Calculated properties

compound & space group & method & V/N [A^3/atom] \\
\hline
SrCaSn$_2$O$_6$ & Imm2 & DFT (LDA) & 13 \\